Simulation summary

With SG4, we obtain for Ti3InN (Pm-3m, cubic) (under uniaxial strain of +1.5% in the [001] direction) a lowest optical-branch frequency at the BZ center (negative for an imaginary mode) of 170.2 cm-1.

Calculations on AuInPd2 (P4mm, tetragonal) with DFT-HSE06 yield a V/N of 17.1 Å3/atom.

Calculations on GeSb2Te4 (R3m, rhombohedral) (+2% biaxial strain parallel to (0001), zero out-of-plane strain) with rVV10 yield a lowest optical-branch frequency at the BZ center (negative for an imaginary mode) of 28.15 cm-1.

Calculations on HfTiSnPtSe8 (P2/m, monoclinic) with vdW-DF yield a V/N of 26.6 Å3/atom.